Crystal, Symmetry, Theory, Surface energy [J/m²], Work function [eV]
Y5ON4, "I4/m, No. 87", "r2SCAN, for its lowest face", 1.18, 1.50